Computed values

[r2SCAN+D3] amorphous Ge32Se44.9S23.1 (remark: a learned potential made the glass): computed Eg excluding tail states = 1.884 eV
[r2SCAN+rVV10] glassy Zn–Sn–Ge–Al–O (16.7 at.% Zn, 10.7 at.% Sn, 7.2 at.% Ge, 5.2 at.% Al and 60.2 at.% O) (remark: a learned potential made the glass; this method failed its lab check; its conductivities tend to be low): harmonic (Allen-Feldman) thermal conductivity at 600 K = 0.890 W/mK
[r2SCAN+rVV10] amorphous Si34Ge33Se33 (remark: a learned potential made the glass; this method failed its lab check; its conductivities tend to be low): harmonic (Allen-Feldman) thermal conductivity at 100 K = 0.199 W/mK, harmonic (Allen-Feldman) thermal conductivity at 150 K = 0.221 W/mK, harmonic (Allen-Feldman) thermal conductivity at 200 K = 0.232 W/mK, harmonic (Allen-Feldman) thermal conductivity at 250 K = 0.238 W/mK, harmonic (Allen-Feldman) thermal conductivity at 400 K = 0.244 W/mK, harmonic (Allen-Feldman) thermal conductivity at 500 K = 0.246 W/mK
[r2SCAN+rVV10] glassy Hf–Si–O (31.7 at.% Hf, 1.7 at.% Si and 66.7 at.% O) (remark: a learned potential made the glass): harmonic lattice specific heat CV at 100 K = 0.118 J/(g K), harmonic lattice specific heat CV at 150 K = 0.174 J/(g K), harmonic lattice specific heat CV at 200 K = 0.218 J/(g K), harmonic lattice specific heat CV at 250 K = 0.252 J/(g K), harmonic lattice specific heat CV at 300 K = 0.277 J/(g K), harmonic lattice specific heat CV at 400 K = 0.309 J/(g K)